DFT results

AlNi3 in No. 221, N_i, in equilibrium with N2 at 1 bar, compound phases excluded / r2SCAN+rVV10 on rescaled r2SCAN geometries (remark: not checked against measurements; run without spin, though r2SCAN would give the crystal moments; beyond the dilute limit, so only a formal value) / log10 of the nitrogen solubility (atoms per host atom) at 100 °C: -0.3
TiSi2 in No. 63, N_i, in equilibrium with N2 at 1 bar, compound phases excluded / r2SCAN (remark: not checked against measurements) / log10 of the nitrogen solubility (atoms per host atom) at 100 °C: -20.3 / log10 of the nitrogen solubility (atoms per host atom) at 400 °C: -13.5 / log10 of the nitrogen solubility (atoms per host atom) at 800 °C: -10.3